Simulation summary

* KBaP [F-43m, #216], temperature: 300, doping: 20: a relaxation time of 10 fs in r²SCAN (S²σ)_max for electron doping (CRTA, τ = 10 fs, T = 300 K) 29.7 μW/(cm K²), p-type PF_max (300 K, τ = 10 fs) 39.0 μW/(cm K²)
* Ag2YBiS4 [R-3m, #166], temperature: 300, doping: 20: a relaxation time of 10 fs in r²SCAN with spin-orbit coupling (S²σ)_max for electron doping (CRTA, τ = 10 fs, T = 300 K) 2.9 μW/(cm K²), p-type PF_max (300 K, τ = 10 fs) 53.4 μW/(cm K²)
* HoAgPF [P4/nmm, #129], temperature: 300, doping: 20: a relaxation time of 10 fs in r²SCAN with spin-orbit coupling (S²σ)_max for electron doping (CRTA, τ = 10 fs, T = 300 K) 2.3 μW/(cm K²), p-type PF_max (300 K, τ = 10 fs) 11.0 μW/(cm K²)
* CuZnPS4 [I-4], temperature: 300, doping: 19: a relaxation time of 10 fs in r²SCAN (S²σ)_max for electron doping (CRTA, τ = 10 fs, T = 300 K) 13.8 μW/(cm K²), p-type PF_max (300 K, τ = 10 fs) 10.3 μW/(cm K²)
* Li4CeSi2 [R-3m, #166], temperature: 300, doping: 20: a relaxation time of 10 fs in r²SCAN with spin-orbit coupling (S²σ)_max for electron doping (CRTA, τ = 10 fs, T = 300 K) 6.9 μW/(cm K²), p-type PF_max (300 K, τ = 10 fs) 21.3 μW/(cm K²)
* Zn2GeS4 [I-4, #82], temperature: 300, doping: 19: a relaxation time of 10 fs in r²SCAN (S²σ)_max for electron doping (CRTA, τ = 10 fs, T = 300 K) 4.8 μW/(cm K²), p-type PF_max (300 K, τ = 10 fs) 28.3 μW/(cm K²)